compound	symmetry	case	theory	remark	result
MgTi₂O₄	I4₁/amd	Cu at the Mg position, 1 in 4	r2SCAN	doubtful: the cells may differ in a second way, such as a distortion that only some of them made, so their differences needn't come from the stated change	mean density of states in a window of roughly ±0.4 eV centred on E_F 0.419 states/eV per atom
LiCu₂SbSe₄	I4̄2m	Mg at the Sb position, 1 in 4	r²SCAN+SOC	doubtful: it includes the strain energy of another functional's geometry	ΔE_sub -1.02 eV
Nb3Al2C	P4132	Pb substituting for Nb, 1 in 24	r²SCAN+rVV10	-	theoretical ε(lowest unoccupied) − ε(highest occupied) 0.000 eV
MgZrPd₂ (110) surface	P4/mmm	6.8 Å film	PBEsol	-	mean density of states in a window of roughly ±0.2 eV centred on E_F 0.481 states/eV per atom
TaWMo₂N₄	C2	neutral vacant N site (next to 3 Mo, 2 Ta and 1 W), 24-atom cell	r2SCAN	-	average displacement of first-nearest-neighbor atoms away from the defect site -0.009 Å; greatest distance moved by any host atom 0.089 Å
YSc5N6	P4/mmm	neutral Sc vacancy (site 2 of 3), 48-atom cell	r2SCAN	-	average displacement of first-nearest-neighbor atoms away from the defect site 0.133 Å; greatest distance moved by any host atom 0.137 Å
Hf₄NbZn₅ (101) surface	P4/mmm	9.8 Å film	optB88-vdW	-	mean density of states in a window of roughly ±0.2 eV centred on E_F 0.929 states/eV per atom
RuFeIr₃	-	thin (001)-oriented layer, about 10 Å thick (on the ordered crystal's own axes), with Pd for the outermost Ir	vdW-DF-C09	-	magnetization M 0.35 Bohr magnetons per atom
Nb₂Pd (100) surface	I4/mcm	9.5 Å film	r2SCAN	-	mean density of states in a window of roughly ±0.2 eV centred on E_F 1.109 states/eV per atom
Zr₄AuGe	P4/mcc	-	HSEsol	-	theoretical bandgap energy 0.00 eV
MoRh4	I4/m	-	rev-vdW-DF2	doubtful: it includes the strain energy of another functional's geometry	heat of formation -0.14 eV/atom
PdAl	P213	Cu substituting for Pd, 1 in 16	HSE06	-	mean density of states in a window of roughly ±0.4 eV centred on E_F 0.183 states/eV per atom